First-principles data

[PBEsol's harmonic phonons, and in part a learned potential's expansion of a structure that it relaxed and DFT didn't] antifluorite Na2Te: band gap zero-point renormalisation (ZPR) = -135 meV, change in the energy gap at 300 K from its clamped-nuclei value = -332 meV, dE_g/dT near 300 K = -0.878 meV/K